{"compound": "melt-quenched amorphous InGaZnO4 (quench rate 270 K/ps)", "system": "O atom (of a hydroxyl; neighbours Zn at 2.06 Å (which has 4 O), In at 2.11 Å (5 O), Zn at 2.26 Å (5 O); H at 0.978 Å; 0.98 Å from the defect) at interstitial H (charge +1; as a hydroxyl; nearest metals Zn at 2.2 Å, Ga at 2.4 Å, Zn at 2.6 Å, Zn at 2.7 Å and In at 2.7 Å), broadening width 1 eV, energies corrected to reproduce the experimental peak in ZnO", "method": "LAK with a full core hole on r²SCAN geometries", "remark": "not checked against measurements; a learned potential made the glass", "peak cross-section of the O K-edge absorption (1st of 2 peaks) [Mb]": 1.14, "peak cross-section of the O K-edge absorption (2nd of 2 peaks) [Mb]": 0.64}
{"compound": "amorphous In-Ga-Zn oxide (In:Ga:Zn = 1:1:2)", "system": "O atom (neighbours Ga at 1.95 Å (which has 4 O), Zn at 2.05 Å (4 O), Ga at 2.14 Å (3 O), Ga at 2.19 Å (5 O); 2.92 Å from the defect) at an O vacancy (charge 0; the missing O was bonded to 2 Ga and 1 Zn; nearest metals Ga at 1.5 Å, Ga at 1.8 Å, Ga at 3.2 Å, Zn at 3.3 Å and Zn at 3.4 Å), 1 eV broadening, energy scale calibrated to ZnO's measured peak", "method": "r²SCAN with half a core hole", "remark": "not checked against measurements; a learned potential made the glass; includes a lasting rearrangement of the glass", "peak cross-section of the O K-edge absorption (1st of 4 peaks) [Mb]": 1.63, "peak cross-section of the O K-edge absorption (2nd of 4 peaks) [Mb]": 0.87, "peak cross-section of the O K-edge absorption (3rd of 4 peaks) [Mb]": 0.58, "peak cross-section of the O K-edge absorption (4th of 4 peaks) [Mb]": 0.48}
{"compound": "amorphous multicomponent oxide with In, Ga and Zn cations in a mole ratio of 2:1:3", "system": "mean spectrum of 8 random O atoms, defect-free quenched configuration #4, spectral broadening 1 eV, measured ZnO peak used as the energy calibration standard", "method": "LAK with a full core hole on r²SCAN geometries", "remark": "not checked against measurements; a learned potential made the glass", "peak cross-section of the O K-edge absorption (1st of 2 peaks) [Mb]": 0.86, "peak cross-section of the O K-edge absorption (2nd of 2 peaks) [Mb]": 0.79}
{"compound": "amorphous In-Ga-Zn oxide (In:Ga:Zn = 2:3:1)", "system": "O atom (neighbours Ga at 1.87 Å (which has 4 O), Ga at 1.87 Å (4 O), Ga at 1.92 Å (4 O)), defect-free, quenched sample 8, 1 eV broadening, energy scale calibrated to ZnO's measured peak", "method": "r²SCAN with a full core hole", "remark": "not checked against measurements; a learned potential made the glass", "peak cross-section of the O K-edge absorption (1st of 3 peaks) [Mb]": 1.37, "peak cross-section of the O K-edge absorption (2nd of 3 peaks) [Mb]": 0.64, "peak cross-section of the O K-edge absorption (3rd of 3 peaks) [Mb]": 0.47}
{"compound": "amorphous multicomponent oxide with In, Ga and Zn cations in a mole ratio of 1:4:1", "system": "O atom (neighbours Ga at 1.83 Å (which has 4 O), Ga at 1.89 Å (4 O), In at 2.20 Å (5 O)), defect-free quenched configuration #3, spectral broadening 1 eV, measured ZnO peak used as the energy calibration standard", "method": "r²SCAN with half a core hole", "remark": "not checked against measurements; a learned potential made the glass", "peak cross-section of the O K-edge absorption (1st of 5 peaks) [Mb]": 1.10, "peak cross-section of the O K-edge absorption (2nd of 5 peaks) [Mb]": 1.21, "peak cross-section of the O K-edge absorption (3rd of 5 peaks) [Mb]": 0.99, "peak cross-section of the O K-edge absorption (4th of 5 peaks) [Mb]": 0.35, "peak cross-section of the O K-edge absorption (5th of 5 peaks) [Mb]": 0.44}
{"compound": "amorphous multicomponent oxide with In, Ga and Zn cations in a mole ratio of 4:1:1", "system": "O atom (neighbours Zn at 1.97 Å (which has 5 O), Ga at 1.97 Å (4 O), In at 2.19 Å (3 O), In at 2.22 Å (6 O); 3.6 Å from the defect) at an O vacancy (charge 0; the missing O was bonded to 3 In; nearest metals In at 1.5 Å, In at 2.3 Å, In at 2.8 Å, In at 3.8 Å and In at 3.9 Å), broadening width 1 eV, energies corrected to reproduce the experimental peak in ZnO", "method": "r²SCAN with a full core hole", "remark": "not checked against measurements; a learned potential made the glass; includes a lasting rearrangement of the glass", "peak cross-section of the O K-edge absorption (1st of 3 peaks) [Mb]": 1.00, "peak cross-section of the O K-edge absorption (2nd of 3 peaks) [Mb]": 0.94, "peak cross-section of the O K-edge absorption (3rd of 3 peaks) [Mb]": 0.47}
{"compound": "amorphous Ga-Zn-O with Ga:Zn = 2:1", "system": "O atom (neighbours Ga at 1.84 Å (which has 5 O), Ga at 1.85 Å (4 O), Ga at 1.86 Å (4 O)), defect-free quenched configuration #3, spectral broadening 1 eV, measured ZnO peak used as the energy calibration standard", "method": "r²SCAN with a full core hole", "remark": "not checked against measurements; a learned potential made the glass", "peak cross-section of the O K-edge absorption (1st of 3 peaks) [Mb]": 1.36, "peak cross-section of the O K-edge absorption (2nd of 3 peaks) [Mb]": 1.12, "peak cross-section of the O K-edge absorption (3rd of 3 peaks) [Mb]": 0.33}
{"compound": "amorphous In-Zn-O with In:Zn = 1:5", "system": "O atom (neighbours Zn at 1.86 Å (which has 4 O), Zn at 1.90 Å (4 O), Zn at 1.91 Å (5 O)), quenched structure 6 without defects, reorganized into a lower-energy form, spectrum broadened by 1 eV, energy scale aligned using the measured ZnO peak", "method": "LAK with a full core hole on r²SCAN geometries", "remark": "not checked against measurements; a learned potential made the glass", "peak cross-section of the O K-edge absorption (1st of 4 peaks) [Mb]": 0.89, "peak cross-section of the O K-edge absorption (2nd of 4 peaks) [Mb]": 0.72, "peak cross-section of the O K-edge absorption (3rd of 4 peaks) [Mb]": 0.68, "peak cross-section of the O K-edge absorption (4th of 4 peaks) [Mb]": 0.43}
{"compound": "amorphous In-Ga-O with In:Ga = 1:1", "system": "O atom (neighbours Ga at 1.86 Å (which has 4 O), Ga at 1.90 Å (5 O), In at 2.10 Å (6 O)), defect-free quenched configuration #7, spectral broadening 1 eV, measured ZnO peak used as the energy calibration standard", "method": "LAK with a full core hole on r²SCAN geometries", "remark": "not checked against measurements; a learned potential made the glass", "peak cross-section of the O K-edge absorption (1st of 2 peaks) [Mb]": 1.00, "peak cross-section of the O K-edge absorption (2nd of 2 peaks) [Mb]": 1.07}
{"compound": "amorphous Ga2O3", "system": "O atom (neighbours Ga at 1.84 Å (which has 4 O), Ga at 1.92 Å (4 O), Ga at 1.95 Å (4 O)), defect-free, quenched sample 7, rearranged to a lower form, 1 eV broadening, energy scale calibrated to ZnO's measured peak", "method": "r²SCAN with a full core hole", "remark": "not checked against measurements; a learned potential made the glass", "peak cross-section of the O K-edge absorption (1st of 2 peaks) [Mb]": 1.67, "peak cross-section of the O K-edge absorption (2nd of 2 peaks) [Mb]": 0.50}
{"compound": "amorphous In-Ga-O with In:Ga = 2:1", "system": "O atom (neighbours In at 2.08 Å (which has 5 O), In at 2.15 Å (5 O), In at 2.24 Å (6 O)), defect-free quenched configuration #4, spectral broadening 1 eV, measured ZnO peak used as the energy calibration standard", "method": "r²SCAN with a full core hole", "remark": "not checked against measurements; a learned potential made the glass", "peak cross-section of the O K-edge absorption (1st of 3 peaks) [Mb]": 0.85, "peak cross-section of the O K-edge absorption (2nd of 3 peaks) [Mb]": 0.80, "peak cross-section of the O K-edge absorption (3rd of 3 peaks) [Mb]": 0.80}
{"compound": "amorphous multicomponent oxide with In, Ga and Zn cations in a mole ratio of 10:1:1", "system": "O atom (neighbours Zn at 2.12 Å (which has 4 O), In at 2.15 Å (5 O), In at 2.15 Å (6 O), In at 2.18 Å (5 O)), defect-free quenched configuration #7, spectral broadening 1 eV, measured ZnO peak used as the energy calibration standard", "method": "r²SCAN with a full core hole", "remark": "not checked against measurements; a learned potential made the glass", "peak cross-section of the O K-edge absorption (1st of 3 peaks) [Mb]": 1.10, "peak cross-section of the O K-edge absorption (2nd of 3 peaks) [Mb]": 0.89, "peak cross-section of the O K-edge absorption (3rd of 3 peaks) [Mb]": 0.45}